{"formula": "chalcopyrite MgGeAs2", "case": "calculated at 600 K", "xc": "r2SCAN", "force from third-order IFCs as % of that from second-order IFCs at classical thermal displacements": 25, "percentage contribution of four-phonon processes to the scattering of heat-carrying phonons": 17, "tunnelling contribution as a percentage of thermal conductivity": 2}
{"formula": "Hg2GeO4", "sg": "Fddd", "case": "calculated at 300 K", "xc": "r2SCAN+rVV10", "force from third-order IFCs as % of that from second-order IFCs at classical thermal displacements": 18, "percentage contribution of four-phonon processes to the scattering of heat-carrying phonons": 15, "tunnelling contribution as a percentage of thermal conductivity": 9}
{"formula": "SnZn2Se4", "sg": "I-4", "case": "calculated at 300 K", "xc": "r2SCAN+rVV10", "force from third-order IFCs as % of that from second-order IFCs at classical thermal displacements": 19, "percentage contribution of four-phonon processes to the scattering of heat-carrying phonons": 9, "tunnelling contribution as a percentage of thermal conductivity": 1}
{"formula": "In3Si23", "sg": "Pm-3n", "case": "at 300 K", "xc": "r2SCAN", "force from third-order IFCs as % of that from second-order IFCs at classical thermal displacements": 18, "percentage contribution of four-phonon processes to the scattering of heat-carrying phonons": 19, "tunnelling contribution as a percentage of thermal conductivity": 17}